Simulation summary

ScNiSi (P4/nmm) | DFT (r2SCAN) (remark: the magnetic order is undecided) | magnetic moment per atom: 0.22 μ_B/atom
spinel MgRh2O4 (Fd-3m) | r2SCAN+U | magnetic moment per atom: 0.00 μ_B/atom
KVO3 (C2/m) | r2SCAN+U | magnetic moment per atom: 0.00 μ_B/atom
SrFe2Si2 (I4/mmm) | DFT (PBE) | magnetic moment per atom: 0.00 μ_B/atom
TlAs (C2/m) | r2SCAN+rVV10 | magnetic moment per atom: 0.00 μ_B/atom
antiperovskite Mn3CuN | DFT (PBE) | magnetic moment per atom: 0.00 μ_B/atom
FeRuSb (F-43m) | r2SCAN+rVV10 | magnetic moment per atom: 1.00 μ_B/atom
Sr2PtCu3 (P6/mmm) | DFT (r2SCAN) | magnetic moment per atom: 0.00 μ_B/atom
TlZnCl3 (Cmcm) | r2SCAN+rVV10 | magnetic moment per atom: 0.00 μ_B/atom
Tl3SbS4 (I-43m) | DFT (r2SCAN) | magnetic moment per atom: 0.00 μ_B/atom
Rb3KAs2O5 (Cm) | DFT (r2SCAN) | magnetic moment per atom: 0.00 μ_B/atom
CaHo5IO12 (P1) | DFT (PBE) (remark: 4f moments left out) | magnetic moment per atom: 0.00 μ_B/atom